HSE06 hybrid DFT run on wurtzite GaN with O on 6.25% of the anion sites and compensating vacancies on 2.08% of the cation sites, stress-free, Ga47N45O3 cell (remark: this method missed its lab check) finished: calculated bandgap energy (counting any defect levels) = 2.69 eV
HSE06 hybrid DFT run on wurtzite Al0.75Sc0.25N with 8.33% Ca and 8.33% Ti on the cation sublattice, zero external stress, random alloy modelled by one Al28Sc12Ti4Ca4N48 SQS (remark: this method missed its lab check) finished: calculated bandgap energy (counting any defect levels) = 2.89 eV